formula  space group  system  functional  remark  result
In$_2$AlGaSbAs$_3$  Cm  -  HSE06 hybrid DFT  -  ΔE$_f$ -0.37 eV per atom
LaCo$_3$Pd$_2$  Cmmm  uniaxial [010] strain of -3%, laterally clamped  MACE-MPA-0 (machine-learned potential)  without LO-TO splitting  top zone-centre optical mode 246 1/cm
ZnIr$_2$Te$_4$  Fd-3m  -  GGA-PBEsol  doubtful: two programs disagree under PBEsol  harmonic average of the effective mass of holes over crystal directions 1.707 mₑ
MgAlNS  P4/mmm  -  DFT-LDA  -  lowest zone-center optical phonon frequency (negative if imaginary) -280.1 1/cm